We ran DFT (r2SCAN) on the (100) surface of ThCu2Ge2 (space group I4/mmm) (4.1 Å film) (remark: doubtful: it includes the strain energy of another functional's geometry) and found that its surface energy σ is 1.46 J m⁻². When Si at the As position (site 2 of 2) in ordered GaP0.5As0.5 (space group R3m) (site fraction 1/8) is calculated with DFT (LDA), the a is 3.875 Å, the length of lattice vector c is 38.20 Å, the average bond length at the dopant site (4 nearest neighbors) is 2.349 Å and the relative change in volume per atom is -0.292 %. When lanthanum yttrium oxide (space group P3m1) is calculated with SevenNet-l3i5 (machine-learned potential), the E_form is -3.44 eV per atom. When the (11-20) face of PtSeTe (space group P3m1) (t_film = 5.9 Å) is calculated with DFT (PBEsol), the surface energy σ is 0.86 J m⁻².